Calculations on P incorporated on the O sublattice in bixbyite indium oxide (space group Ia-3) (ground-state configuration in each charge state) with DD-r²SCAN (remark: not checked against measurements) yield a relaxation volume (charge +1, Fermi level at the valence band top) of 15.5 Å³, a relaxation volume (charge +1, Fermi level at the conduction band bottom) of 21.2 Å³, a slope of the formation energy with tensile biaxial strain in the (001) plane (charge +1, Fermi level at the valence band top, minimum over orientations) of -293 meV/%, a slope of the formation energy with tensile biaxial strain in the (001) plane (charge +1, Fermi level at the valence band top, maximum over orientations) of 21 meV/%, a slope of the formation energy with tensile strain under uniaxial stress along [110] (charge +1, Fermi level at the valence band top, minimum over orientations) of -152 meV/% and a slope of the formation energy with tensile strain under uniaxial stress along [110] (charge +1, Fermi level at the valence band top, maximum over orientations) of 43 meV/%.

Calculations on a vacancy on the C sublattice in zincblende silicon carbide (ground-state configuration in each charge state) with DD-r²SCAN (remark: not checked against measurements) yield a relaxation volume (charge 0) of -2.0 Å³, a slope of the formation energy with tensile biaxial strain in the (001) plane (charge 0, minimum over orientations) of -90 meV/%, a slope of the formation energy with tensile biaxial strain in the (001) plane (charge 0, maximum over orientations) of 295 meV/%, a slope of the formation energy with tensile strain under uniaxial stress along [110] (charge 0, minimum over orientations) of -48 meV/% and a slope of the formation energy with tensile strain under uniaxial stress along [110] (charge 0, maximum over orientations) of 157 meV/%.

Calculations on antisite Si on the W sublattice in pentatungsten trisilicide (space group I4/mcm) (site symmetry m.., multiplicity 16) with r²SCAN yield a relaxation volume (128-site supercell) of 0.3 Å³ and a Bader charge of the antisite Si atom of -0.07 e.

With DD-r²SCAN, we obtain for interstitial H next to interstitial N in wurtzite AlN (space group P63mc) (in its lowest form at each charge) (remark: not checked against measurements) a relaxation volume (charge 0) of 11.7 Å³, a slope of the formation energy with tensile biaxial strain in the (001) plane (charge 0) of -171 meV/%, a slope of the formation energy with tensile strain under uniaxial stress along [100] (charge 0, minimum over orientations) of -87 meV/% and a slope of the formation energy with tensile strain under uniaxial stress along [100] (charge 0, maximum over orientations) of -17 meV/%.

Calculations on an interstitial N atom in carbon (space group Fd-3m) (ground-state configuration in each charge state) with DD-r²SCAN yield a relaxation volume (charge 0) of 9.8 Å³, a slope of the formation energy with tensile biaxial strain in the (001) plane (charge 0, minimum over orientations) of -710 meV/%, a slope of the formation energy with tensile biaxial strain in the (001) plane (charge 0, maximum over orientations) of -120 meV/%, a slope of the formation energy with tensile strain under uniaxial stress along [110] (charge 0, minimum over orientations) of -352 meV/% and a slope of the formation energy with tensile strain under uniaxial stress along [110] (charge 0, maximum over orientations) of -49 meV/%.

With r²SCAN, we obtain for Rh incorporated on the Hf sublattice in HZO (space group Pc) (alloy with ordered site occupancies, energetically preferred defect structure taken separately for each charge) (remark: not checked against measurements) a relaxation volume (charge -1, Fermi level at the valence band top) of 1.4 Å³, a relaxation volume (charge -1, Fermi level at the conduction band bottom) of -0.7 Å³, a slope of the formation energy with tensile biaxial strain in the (001) plane (charge -1, Fermi level at the valence band top) of -4 meV/% and a slope of the formation energy with tensile strain under uniaxial stress along [100] (charge -1, Fermi level at the valence band top) of 2 meV/%.

Calculations on one helium atom captured by a single vacancy in iridium (space group Fm-3m) (He in 12-fold Ir coordination) with r²SCAN (remark: rough, from a coarse k-mesh) yield a relaxation volume of -2.6 Å³.

Calculations on interstitial Ag in monoclinic HfO2 (space group P21/c) (in its lowest form at each charge) with HSE (remark: not checked against measurements) yield a relaxation volume (charge +1, Fermi level at the valence band top) of 11.1 Å³, a relaxation volume (charge +1, Fermi level at the conduction band bottom) of 11.1 Å³, a slope of the formation energy with tensile biaxial strain in the (001) plane (charge +1, Fermi level at the valence band top) of -169 meV/% and a slope of the formation energy with tensile strain under uniaxial stress along [100] (charge +1, Fermi level at the valence band top) of -48 meV/%.

With r²SCAN, we obtain for Nb incorporated on the Al sublattice in corundum (alumina) (ground-state configuration in each charge state) (remark: not checked against measurements) a relaxation volume (charge +1, Fermi level at the valence band top) of 9.5 Å³ and a relaxation volume (charge +1, Fermi level at the conduction band bottom) of 17.5 Å³.

Calculations on interstitial Fe in InGaZnO4 (space group P2/m) (with its cations ordered, in the lowest form on its migration path) with r²SCAN (remark: not checked against measurements) yield a relaxation volume (charge +3, Fermi level at the valence band top) of 25.0 Å³ and a relaxation volume (charge +3, Fermi level at the conduction band bottom) of 34.5 Å³.

With r²SCAN, we obtain for interstitial Cl in TiSi2 (space group Fddd) (with a the shortest axis and c the longest) (remark: a host atom left its site as it relaxed) a relaxation volume (192-site supercell) of 24.1 Å³, a distance from the defect atom to the nearest Ti atom of 2.29 Å and a Bader charge of the Cl defect atom of -0.92 e.

With r²SCAN, we obtain for a vacancy of Si next to interstitial Cl in diamond cubic Si (space group Fd-3m) (in its lowest form at each charge) (remark: the spin is unsure) a relaxation volume (charge 0) of 11.9 Å³, a slope of the formation energy with tensile biaxial strain in the (001) plane (charge 0, minimum over orientations) of -93 meV/%, a slope of the formation energy with tensile biaxial strain in the (001) plane (charge 0, maximum over orientations) of -86 meV/%, a slope of the formation energy with tensile strain under uniaxial stress along [110] (charge 0, minimum over orientations) of -60 meV/% and a slope of the formation energy with tensile strain under uniaxial stress along [110] (charge 0, maximum over orientations) of -27 meV/%.